Simulation summary

When Pt7Te [Fm-3m] is calculated with PET-MAD-S 1.6 (machine-learned potential), the volume is 16 Å³ per atom.
We ran mBEEF on tetragonal ordered TiIn$_{0.5}$Al$_{0.5}$ [#119] and found that its electronic density of states near the Fermi level (within about 0.2 eV) is 0.465 states/eV per atom and its average v$_F$ is 2.684 10⁵ m/s.
We ran HSE06+D3(BJ) on BaBi2O4 [C2/m] (at 3 GPa) and found that its volume is 17 Å³ per atom.
When NbCu [P2/m] is calculated with HSE06, the calculated energy band gap is 0.0 eV.
We ran PBEsol on cubic ZnPtRhSc [#216] and found that its electronic density of states near the Fermi level (within about 0.2 eV) is 0.453 states/eV per atom, its average v$_F$ is 3.792 10⁵ m/s, its Drude plasma energy ħω_p averaged over directions is 3.973 eV and its product of resistivity and electron mean free path, averaged over directions is 16.06 10⁻¹⁶ Ω m².
In experiments on unstrained ZnSiP2 (chalcopyrite, I-42d), the band gap is 2.07 eV. We ran SOGGA11 on chalcopyrite ZnSiP2 [I-42d] (+1.5% biaxial strain in the (001) plane) and found that its calculated energy band gap is 0.6 eV.
We ran r2SCAN on tetragonal Ag$_3$CuCs$_4$Po$_4$ [#121] and found that its effective mass of electrons is 0.13 m0.
We ran HSE06 on tetragonal AgCuSrTe$_2$ [#119] and found that its highest Γ-point phonon frequency of the simulation cell is 144.9 cm^-1 and its E$_{mix}$ (ref. SrAg$_2$Te$_2$ and SrCu$_2$Te$_2$, both I4/mmm) is 29.11 meV atom⁻¹.
When hexagonal AlCu$_2$La [#194] is calculated with LDA (VWN), the electronic density of states near the Fermi level (within about 0.2 eV) is 0.858 states/eV per atom.
When Ca4N2HCl [R-3m] is calculated with optB86b-vdW (remark: doubtful: it includes the strain energy of another functional's geometry), the formation energy is -1.4 eV per atom.
We ran HSE06 on Ti2Ge [I4/mcm] and found that its formation energy is -0.6 eV per atom.
We ran PBEsol on tetragonal AlCuI$_4$ [#82] and found that its effective mass of electrons is 0.35 m0.